DFT results

Calculations on Cl* on Mo(110) with 10.7 pre-adsorbed O* per nm² (1.12 nm² cell) with r2SCAN+rVV10//rev-vdW-DF2 (remark: the same calculation in rev-vdW-DF2 missed its lab check on clean surfaces; the layer has a lower arrangement that the search missed) yield an E<sub>ad</sub> (negative = bound) of -4.11 eV and an adsorption energy penalty vs. the clean surface (positive = weaker binding) of 0.46 eV.
With HSE06-D3//r2SCAN+rVV10, we obtain for atomic O adsorbed on fluorinated monoclinic HfO2(-111), with 18.3 F per nm² (coverage 0.76 per nm²) (remark: not checked against measurements; the surface is metastable, as it has a lower form; a bond of the surface opens) an energy of adsorption, negative when adsorption is favorable of -1.39 eV and an adsorption energy referenced to half a gas-phase O<sub>2</sub> molecule of 1.32 eV.
With r2SCAN+rVV10, we obtain for 2,3-dimethyl-1,3-butadiene adsorbed on α-cristobalite SiO2(101) with 4.9 single silanols per nm² (coverage 0.61 per nm², intact) (remark: this method missed its lab check) an energy of adsorption, negative when adsorption is favorable of -0.61 eV.
Calculations on F* on Ir(211) with 5.5 pre-adsorbed H* per nm² (1.09 nm² cell) with optB88-vdW//rev-vdW-DF2 (remark: the same calculation in rev-vdW-DF2 missed its lab check on clean surfaces) yield an E<sub>ad</sub> (negative = bound) of -3.61 eV and an adsorption energy penalty vs. the clean surface (positive = weaker binding) of 0.61 eV.
With r2SCAN+rVV10, we obtain for O<sub>2</sub> adsorbed on hydroxylated β-Ga<sub>2</sub>O<sub>3</sub>(010) with 5.8 terminal OH and 5.8 bridging OH per nm² (coverage 0.73 per nm², intact) (remark: not checked against measurements) an energy of adsorption, negative when adsorption is favorable of -0.22 eV.
Calculations on HfCl4 adsorbed on bare rutile TiO2(110) (coverage 0.87 per nm², intact) with RPBE-D3//r2SCAN+rVV10 (remark: not checked against measurements; depends on the slab's thickness; at best metastable, as a reacted form is lower in r2SCAN+rVV10) yield an energy of adsorption, negative when adsorption is favorable of -1.48 eV.
With rev-vdW-DF2//r2SCAN+rVV10, we obtain for SiMeCl3 adsorbed on fluorinated α-Al2O3(0001), with 15.3 bridging F per nm² (coverage 0.73 per nm², intact) (remark: not checked against measurements) an energy of adsorption, negative when adsorption is favorable of -0.29 eV.
Calculations on H<sub>2</sub>O on F/H-terminated AlN(10-10) (one F atop every surface Al, one H atop every surface N) (coverage 1.08 per nm², intact) with ωB97M-V//r2SCAN+rVV10 (remark: not checked against measurements) yield an energy of adsorption, negative when adsorption is favorable of -0.67 eV.
With vdW-DF2, we obtain for benzene adsorbed on bare cubic TaN(100), distorted (coverage 0.65 per nm², intact) (remark: the same calculation in r2SCAN+rVV10 missed its lab check; the thin slab distorts; the surface is metastable, as it has a lower form) an energy of adsorption, negative when adsorption is favorable of -0.80 eV.
With vdW-DF2, we obtain for MeSH adsorbed on bare RuAl(110) (coverage 1.00 per nm², intact) (remark: the same calculation in r2SCAN+rVV10 missed its lab check; at best metastable, as a reacted form is lower in r2SCAN+rVV10) an energy of adsorption, negative when adsorption is favorable of -0.71 eV.
Calculations on N<sub>2</sub> on unpassivated, bare Cu(111) (coverage 1.14 per nm², intact) with vdW-DF2 (remark: the same calculation in r2SCAN+rVV10 missed its lab check) yield an energy of adsorption, negative when adsorption is favorable of -0.09 eV.
With ωB97M-V//r2SCAN+rVV10, we obtain for AlHMe2 adsorbed on Si(100)-(2×1), with one Cl on each dimer atom (coverage 0.85 per nm², intact) (remark: not checked against measurements; counts from the monomer, though the vapour can be largely dimers; at best metastable, as a reacted form is lower in r2SCAN+rVV10) an energy of adsorption, negative when adsorption is favorable of -0.50 eV.
With r2SCAN+rVV10, we obtain for CF<sub>2</sub> on unpassivated, bare W(110) (coverage 0.88 per nm², intact) (remark: this method missed its lab check; at best metastable, as a reacted form is lower in r2SCAN+rVV10) an energy of adsorption, negative when adsorption is favorable of -2.79 eV.
With RPA+rSE@PBEsol//r2SCAN+rVV10, we obtain for adsorbed H<sub>2</sub>S on the hydroxylated (-111) surface of monoclinic ZrO<sub>2</sub>, with 4.5 bridging OH groups per nm² (coverage 0.75 per nm², intact) (remark: not checked against measurements; at best metastable, as a reacted form is lower in r2SCAN+rVV10) an energy of adsorption, negative when adsorption is favorable of -0.72 eV.
With rev-vdW-DF2//r2SCAN+rVV10, we obtain for AlMe2(OiPr) adsorbed on β-Si3N4(0001) with 6.0 F and 6.0 NH per nm² (coverage 0.67 per nm², intact) (remark: not checked against measurements; counts from the monomer, though the vapour can be largely dimers; at best metastable, as a reacted form is lower in r2SCAN+rVV10) an energy of adsorption, negative when adsorption is favorable of -0.78 eV.
With rev-vdW-DF2, we obtain for TiN(111) with 1 ML NH on the next N sites and adsorbed BF<sub>3</sub> (coverage 1.08 per nm², intact) (remark: not checked against measurements; an idealized termination) an energy of adsorption, negative when adsorption is favorable of -0.72 eV.
Calculations on SiCl3I adsorbed on Si-terminated PtSi(011) (axes b < a < c) with rev-vdW-DF2 (remark: this method missed its lab check) yield an E<sub>ad</sub> (negative = bound) of -0.48 eV and a formation energy w.r.t. HCl(g) + SiH<sub>4</sub>(g) + HI(g) + H<sub>2</sub>(g) of -3.48 eV.
With r2SCAN+rVV10//rev-vdW-DF2, we obtain for the BH<sub>3</sub> adsorbate on Rh(111) (remark: the same calculation in rev-vdW-DF2 missed its lab check; the slab's lower magnetic state isn't used) an E<sub>ad</sub> (negative = bound) of -3.05 eV.